Calculated properties

1. ThP7 [P212121]: r2SCAN meta-GGA mean Bader basin volume (Th) 20.6 Å³, mean Bader basin volume (P) 18.8 Å³
2. α-LiAlO2: r2SCAN meta-GGA mean Bader basin volume (Li) 2.8 Å³, mean Bader basin volume (Al) 3.1 Å³, mean Bader basin volume (O) 13.0 Å³
3. gadolinium lutetium vanadium oxide (Gd3LuV4O16) [C222]: r2SCAN meta-GGA mean Bader basin volume (Gd) 13.8 Å³, mean Bader basin volume (Lu) 11.6 Å³, mean Bader basin volume (V) 7.4 Å³, mean Bader basin volume (O) 15.1 Å³
4. calcium platinum antimonide (Ca3Pt8Sb) [R3m]: r2SCAN meta-GGA mean Bader basin volume (Ca) 12.6 Å³, mean Bader basin volume (Pt) 20.7 Å³, mean Bader basin volume (Sb) 22.2 Å³
5. Mg-Pd-In compound MgPd9In2 [P4/mmm]: r2SCAN meta-GGA mean Bader basin volume (Mg) 5.4 Å³, mean Bader basin volume (Pd) 17.1 Å³, mean Bader basin volume (In) 14.5 Å³
6. La12AlGe5 [Immm]: r2SCAN meta-GGA mean Bader basin volume (La) 29.9 Å³, mean Bader basin volume (Al) 41.6 Å³, mean Bader basin volume (Ge) 31.1 Å³
7. Y4N2Te3 [Pnna]: r2SCAN+rVV10 mean Bader basin volume (Y) 15.8 Å³, mean Bader basin volume (N) 18.3 Å³, mean Bader basin volume (Te) 43.9 Å³
8. Au2SiSb [R-3m]: r2SCAN meta-GGA mean Bader basin volume (Au) 22.5 Å³, mean Bader basin volume (Si) 13.2 Å³, mean Bader basin volume (Sb) 22.4 Å³